{"compound": "orthorhombic lanthanum scandium oxide", "space_group": "Pnma, No. 62", "system": "uniaxial strain ∥ [010]: -1.2%", "method": "r2SCAN meta-GGA", "remark": "without LO-TO splitting", "highest-frequency Γ mode without LO–TO splitting [cm^-1]": 675}
{"compound": "chalcopyrite silver aluminium diselenide", "space_group": "I4̄2d, No. 122", "method": "DFT (PBEsol)", "remark": "without LO-TO splitting", "highest-frequency Γ mode without LO–TO splitting [cm^-1]": 352}